First-principles data

r2SCAN on PBEsol geometries predicts that randomly placed Zr atoms on W sites in W [Im-3m] (3.0 per 100 lattice sites) has an approximate W share of the projected DOS at the Fermi level of 98 % and an approximate Zr share of the projected DOS at the Fermi level of 2 %.
r2SCAN on PBEsol geometries gives Si randomly substituted for Al in cubic NiAl (nickel monoaluminide) [Pm-3m] (50% of Al sites, equivalent to 25.0 per 100 total lattice sites) an approximate Ni share of the projected DOS at the Fermi level of 86 %, an approximate Al share of the projected DOS at the Fermi level of 5 % and an approximate Si share of the projected DOS at the Fermi level of 9 %.
r2SCAN on PBEsol geometries predicts that Mg randomly substituted for Ru in hexagonal Ru (elemental ruthenium) [P63/mmc] (3.1 defects per 100 lattice sites) has an approximate Ru share of the projected DOS at the Fermi level of 100 % and an approximate Mg share of the projected DOS at the Fermi level of 0.0 %.
r2SCAN on PBEsol geometries gives F randomly substituted for Cu in cubic Cu (copper) [Fm-3m] (5.8 defects per 100 lattice sites) (remark: many defects may have changed form on relaxing) an approximate Cu share of the projected DOS at the Fermi level of 98 % and an approximate F share of the projected DOS at the Fermi level of 2 %.